Calculated properties

According to r2SCAN, TiNbCu4Al2 (P4/mmm) (+1% biaxial strain in the (001) plane) has a unit-cell parameter a of 2.871 Å, a unit cell dimension c of 26.74 Å, a mass density of 6.763 g cm⁻³, a mean nearest-neighbor separation of 2.580 Å, a d_min(Ti–first shell) of 2.709 Å and a maximum first-shell bond length around titanium of 2.871 Å.
At the r2SCAN+rVV10 level, NbTe2 (P63/mmc) shows a unit-cell parameter a of 3.702 Å, a unit cell dimension c of 27.16 Å, a mass density of 7.174 g cm⁻³ and a mean nearest-neighbor separation of 2.800 Å. When NbTe2 (C2/m) is measured, the density is 7.62 g/cm³.
According to r2SCAN, Cs2IrF6 (Fm-3m) (+1% biaxial strain in the (111) plane) has a unit-cell parameter a of 9.042 Å, a mass density of 5.140 g cm⁻³, a mean nearest-neighbor separation of 2.233 Å, a d_min(Cs–first shell) of 3.190 Å, a maximum first-shell bond length around cesium of 3.231 Å and a relative change in the (111) interplanar spacing of -0.954 %.
According to PBEsol, CoRb2F4 (I4/mmm) (spins ferromagnetic) has a unit-cell parameter a of 4.094 Å, a unit cell dimension c of 13.66 Å, a mass density of 4.435 g cm⁻³ and a mean nearest-neighbor separation of 2.258 Å. In the lab, CoRb2F4 (K2NiF4 type, I4/mmm) shows a = 4.135, c = 13.67 Å.